DFT results

| Compound | Space group | System | Functional | Result |
|---|---|---|---|---|
| CsZnAs | P6_3/mmc | - | DFT (r2SCAN) | net moment 0.0 μB/atom |
| ScNb3O6 | P6_3/mcm | - | DFT (r2SCAN) | volume 12 Å³/atom |
| PbBiTh4N4 | P4/mmm | - | r2SCAN+rVV10 | computed band gap 0.0 eV |
| NbAu2 | P6/mmm | - | DFT (r2SCAN) | shear modulus 70 GPa; Young's modulus 187 GPa |
| Rb2CuRhCl6 | Fm-3m | - | time-dependent r2SCAN | main peak of electron energy loss by TDDFT 24.0 eV |
| CsAgCl2 | I-4m2 | - | hybrid DFT (HSE06) | computed least direct gap 4.16 eV; density 4.08 g/cm³ |
| La2O2Te | I4/mmm | - | hybrid DFT (HSE06) | computed least direct gap 3.06 eV; density 6.52 g/cm³; energy above competing phases -205 meV/atom |
| Y(BH4)H2 | P-3 | - | DFT (PBE) | energy of formation -0.3 eV/atom |
| CuPt5O8 | P-4m2 | - | DFT (PBEsol) | energy of formation -0.5 eV/atom |
| Li4CoCr3O8 | P2/m | - | r2SCAN+U | density 4.51 g/cm³; energy above competing phases 5 meV/atom |
| CsK2Zn3As3 | P-6m2 | - | HSEsol | net moment 0.0 μB/atom |
| Mg3Sc2Si3O12 | P21/c | - | DFT (r2SCAN) | energy of formation -3.3 eV/atom |
| HgC2H6 | Pnnm | - | r2SCAN+D4 | net moment 0.0 μB/atom |
| RuAs3 | Im-3 | - | DFT (PBE) | energy of formation -0.2 eV/atom |
| BaEu2TiO5 | Immm | - | DFT (r2SCAN) | bulk modulus 128 GPa |
| Lu2NiIn | Fm-3m | - | DFT (r2SCAN) | net moment 0.0 μB/atom |
| MnSc2CrN4 | C2 | - | HSE06+D3 | largest atomic moment 3.41 μB; magnetisation 0.00 T |
| SrCaTc2O6 | Pmc2_1 | transition: Néel | r2SCAN fit to orders, mean field | mean-field Néel temperature by the fit to orders 1104 K |
| LiCr2MoO6 | P1 | - | DFT (PBE) | net moment 0.0 μB/atom |
| Na2Fe3O6 | C2/m | - | r2SCAN+U | net moment 0.4 μB/atom |
| NaSn3Ge2 | P-42_1m | - | DFT (r2SCAN) | density 5.59 g/cm³; energy above competing phases 46 meV/atom; cohesive energy 3.15 eV/atom; states at Fermi level 0.21 per eV per atom |
| CuFe2InSe4 | I-42m | - | hybrid DFT (HSE06) | computed least direct gap 2.08 eV |
| Sc2Ni2SnTe | P-4m2 | - | DFT (PBE) | volume 19 Å³/atom |
| LaAlSi | P-6m2 | - | DFT (r2SCAN) | bulk modulus 80 GPa |
| Ba3PH3 | Pm-3m | - | r2SCAN+rVV10 | net moment 0.0 μB/atom |
| YNbN2I2 | C2/m | - | r2SCAN+rVV10 | volume 25 Å³/atom |
| Tl2Cd3Se4 | C222 | - | HSEsol | net moment 0.0 μB/atom |
| Rb2NaLiTe2 | Pccm | - | r2SCAN+rVV10 | energy of formation -1.2 eV/atom |
| NaCa4As3 | P1 | gap: HSE06, wavelength: 589, thickness: 500 | r2SCAN with independent particles and HSE06's gap, at long wavelengths | long-wave refractive index by independent particles 2.74; long-wave birefringence by independent particles 0.100 |
| Ti2AlB6 | P6/mmm | - | DFT (PBE) | energy of formation -0.7 eV/atom |
| B-type gadolinium oxide | - | - | r2SCAN+rVV10 | largest atomic moment 6.85 μB; magnetisation 0.00 T; lead of parallel spins over the best other order -5 meV per magnetic atom |
| BeZn2P2 | P42/nmc | - | r2SCAN+rVV10 | volume 16 Å³/atom |